Simulation summary

We ran r2SCAN+rVV10 shifted to the HSE06 gap on BiSrNa2H in P4/mmm, No. 123 and found that its ordinary refractive index at 589 nm is 3.54 and its refractive index along the c axis at 589 nm is 3.50.
We ran r2SCAN shifted to the HSE06 gap on TmAcNpO$_{6}$ (thulium actinium neptunium oxide) in P$\bar{3}$1c, trigonal and found that its ordinary refractive index at 589 nm is 2.05 and its refractive index along the c axis at 589 nm is 1.93.
When Rb$_{2}$AgMgCl$_{5}$ (rubidium silver magnesium chloride) in Cmc2$_{1}$, orthorhombic is calculated with r2SCAN+rVV10 shifted to the HSE06 gap, the index of refraction for a-polarized light (589 nm) is 1.71, the refractive index for 589 nm light polarised parallel to the b-axis is 1.70 and the refractive index along the c axis at 589 nm is 1.71.
When C12H10CdN6O3 in P-1 is calculated with r2SCAN+rVV10 shifted to the HSE06 gap, the refractive index at 589 nm for light polarized at 27° to a is 1.69, the n (λ = 589 nm, E nearly ⊥ ab) is 1.85 and the refractive index n at 44° from [010] (λ = 589 nm) is 2.04.
We ran r2SCAN shifted to the HSE06 gap on LiAgF6 in R-3 and found that its ordinary refractive index at 589 nm is 2.11 and its refractive index along the c axis at 589 nm is 2.14.
We ran r2SCAN shifted to the HSE06 gap on KInW$_{2}$O$_{8}$ (potassium indium tungsten oxide) in P$\bar{3}$m1, trigonal and found that its ordinary refractive index at 589 nm is 1.76 and its refractive index along the c axis at 589 nm is 1.81.
When AgTeO$_{4}$ in Pca2$_{1}$, orthorhombic is calculated with r2SCAN shifted to the HSE06 gap, the index of refraction for a-polarized light (589 nm) is 4.67, the refractive index for 589 nm light polarised parallel to the b-axis is 4.38 and the refractive index along the c axis at 589 nm is 3.14.
When Ti2ZnBaO6 in C2/c, No. 15 is calculated with r2SCAN shifted to the HSE06 gap, the refractive index at 589 nm at 26° to the c axis is 1.89, the refractive index for 589 nm light polarised parallel to the b-axis is 1.98 and the refractive index at 589 nm for light polarized at 51° to a is 1.98.
When Na$_{3}$Cd$_{2}$OsO$_{6}$ (sodium cadmium osmium oxide) in C2/m, monoclinic is calculated with r2SCAN shifted to the HSE06 gap, the refractive index along c* at a wavelength of 589 nm is 2.03, the refractive index n at 25° from [010] (λ = 589 nm) is 2.30 and the refractive index at 589 nm for light polarized at 25° to a is 2.48.
We ran r2SCAN shifted to the HSE06 gap on Ca$_{3}$(SO$_{4}$)$_{3}$·2H$_{2}$O in C2, monoclinic and found that its refractive index at 589 nm for light polarized at 9° to a is 1.61, its refractive index for 589 nm light polarised parallel to the b-axis is 1.61 and its n (λ = 589 nm, E nearly ⊥ ab) is 1.64.
When Cs$_{2}$Sb$_{4}$S$_{7}$ in P2$_{1}$/c, monoclinic is calculated with r2SCAN+rVV10 shifted to the HSE06 gap, the refractive index at 589 nm for light polarized at 10° to a is 2.56, the refractive index for 589 nm light polarised parallel to the b-axis is 3.09 and the n (λ = 589 nm, E nearly ⊥ ab) is 3.12.
When Na2TlLaBr6 in R3 is calculated with r2SCAN shifted to the HSE06 gap with spin–orbit coupling, the ordinary refractive index at 589 nm is 1.85 and the refractive index along the c axis at 589 nm is 1.83.
We ran r2SCAN shifted to the HSE06 gap on LiMnOsO6 in C2 and found that its refractive index along c* at a wavelength of 589 nm is 2.58, its index of refraction for a-polarized light (589 nm) is 2.91 and its refractive index for 589 nm light polarised parallel to the b-axis is 3.19.
When Pb$_{2}$DyUS$_{6}$ (lead dysprosium uranium sulfide) in R3, rhombohedral is calculated with r2SCAN+rVV10 shifted to the HSE06 gap, the ordinary refractive index at 589 nm is 3.02 and the refractive index along the c axis at 589 nm is 2.88.
We ran r2SCAN shifted to the HSE06 gap on Rb4PrAc3O8 in R-3m and found that its ordinary refractive index at 589 nm is 1.91 and its refractive index along the c axis at 589 nm is 1.83.
When FeMgSi4O10 in P4/ncc, No. 130 is calculated with r2SCAN+U shifted to the HSE06 gap, the ordinary refractive index at 589 nm is 1.63 and the refractive index along the c axis at 589 nm is 1.64.
When KTlSiSeS$_{2}$ in C2/m, monoclinic is calculated with r2SCAN+rVV10 shifted to the HSE06 gap, the refractive index at 589 nm for light polarized at 21° to a is 2.37, the refractive index for 589 nm light polarised parallel to the b-axis is 2.47 and the refractive index at 589 nm at 55° to the c axis is 2.52.
When C$_{2}$H$_{3}$KN$_{8}$O$_{2}$ in P$\bar{1}$, triclinic is calculated with r2SCAN+rVV10 shifted to the HSE06 gap, the refractive index n at 26° from [010] (λ = 589 nm) is 1.47, the refractive index at 589 nm for light polarized at 41° to a is 1.89 and the refractive index at 589 nm at 8° to the c axis is 2.17.
We ran r2SCAN+U shifted to the HSE06 gap on KNiScF$_{6}$ (potassium nickel scandium fluoride) in Imma, orthorhombic and found that its index of refraction for a-polarized light (589 nm) is 1.45, its refractive index for 589 nm light polarised parallel to the b-axis is 1.42 and its refractive index along the c axis at 589 nm is 1.44.
When Cs$_{2}$Ho$_{2}$HfTe$_{6}$ (cesium holmium hafnium telluride) in C2/m, monoclinic is calculated with r2SCAN+rVV10 shifted to the HSE06 gap, the refractive index along c* at a wavelength of 589 nm is 2.69, the index of refraction for a-polarized light (589 nm) is 3.43 and the refractive index for 589 nm light polarised parallel to the b-axis is 3.50.
We ran r2SCAN+U shifted to the HSE06 gap on InGeMoO6 in P42nm and found that its ordinary refractive index at 589 nm is 2.44 and its refractive index along the c axis at 589 nm is 2.50.
When Na$_{2}$Sc$_{2}$MoO$_{6}$ (sodium scandium molybdenum oxide) in C2/m, monoclinic is calculated with r2SCAN+U shifted to the HSE06 gap, the refractive index at 589 nm at 6° to the c axis is 1.89, the refractive index (589 nm, nearly ⊥ bc plane) is 2.09 and the refractive index for 589 nm light polarised parallel to the b-axis is 2.31.
When CsRbK$_{2}$OI$_{2}$ in I4mm, tetragonal is calculated with r2SCAN+rVV10 shifted to the HSE06 gap, the ordinary refractive index at 589 nm is 1.75 and the refractive index along the c axis at 589 nm is 1.83.
We ran r2SCAN shifted to the HSE06 gap on Li4InOsO6 in C2 and found that its refractive index along c* at a wavelength of 589 nm is 2.06, its refractive index n at 24° from [010] (λ = 589 nm) is 2.17 and its refractive index at 589 nm for light polarized at 24° to a is 2.27.
When RbAl$_{2}$F$_{7}$ (rubidium aluminum fluoride) in P2/m, monoclinic is calculated with r2SCAN shifted to the HSE06 gap, the refractive index at 589 nm at 45° to the c axis is 1.36, the refractive index for 589 nm light polarised parallel to the b-axis is 1.37 and the refractive index at 589 nm for light polarized at 33° to a is 1.37.
When V(CO$_{3}$)$_{2}$ in C2/c, monoclinic is calculated with r2SCAN+U shifted to the HSE06 gap, the refractive index at 589 nm for light polarized at 26° to a is 1.77, the refractive index for 589 nm light polarised parallel to the b-axis is 1.94 and the refractive index at 589 nm at 43° to the c axis is 2.23.
We ran r2SCAN shifted to the HSE06 gap on RuSe2 in Pnnm and found that its index of refraction for a-polarized light (589 nm) is 5.75, its refractive index for 589 nm light polarised parallel to the b-axis is 5.04 and its refractive index along the c axis at 589 nm is 4.76.
When C10H14CrN2NaO8 in C2/c is calculated with r2SCAN+rVV10 shifted to the HSE06 gap, the refractive index for 589 nm light polarised parallel to the b-axis is 1.59, the refractive index at 589 nm at 47° to the c axis is 1.67 and the refractive index at 589 nm for light polarized at 24° to a is 1.68.
When Sr$_{3}$HfV$_{2}$O$_{9}$ (strontium hafnium vanadium oxide) in C2, monoclinic is calculated with r2SCAN+U shifted to the HSE06 gap, the refractive index at 589 nm for light polarized at 25° to a is 2.27, the refractive index for 589 nm light polarised parallel to the b-axis is 2.34 and the refractive index at 589 nm at 26° to the c axis is 2.37.
When C$_{3}$H$_{10}$CdCl$_{3}$N in Pnma, orthorhombic is calculated with r2SCAN+rVV10 shifted to the HSE06 gap, the index of refraction for a-polarized light (589 nm) is 1.69, the refractive index for 589 nm light polarised parallel to the b-axis is 1.70 and the refractive index along the c axis at 589 nm is 1.68.
When SnH$_{2}$I$_{2}$ in C2/m, monoclinic is calculated with r2SCAN+rVV10 shifted to the HSE06 gap, the refractive index at 589 nm at 47° to the c axis is 2.23, the refractive index for 589 nm light polarised parallel to the b-axis is 2.35 and the refractive index at 589 nm for light polarized at 25° to a is 2.53.
We ran r2SCAN+rVV10 shifted to the HSE06 gap on CaTmInCl$_{6}$ (calcium thulium indium chloride) in P$\bar{3}$1c, trigonal and found that its ordinary refractive index at 589 nm is 1.84 and its refractive index along the c axis at 589 nm is 1.83.